DFT results

monoclinic HfO2 in P21/c, W on Hf's site next to interstitial H, charge 0, spin 1/2, about C1 symmetry, nucleus: Hf with 7 O at 2.06 to 2.25 Å, 3.5 Å from the atom with the most spin | PBEsol on HSE06 geometries (remark: hardly checked against measurements for such a metal; the isotropic part lacks core polarization) | A_iso(¹⁷⁷Hf): 11.0 MHz | dipolar ¹⁷⁷Hf hyperfine coupling constant T (A∥ = a_iso + 2T): -0.28 MHz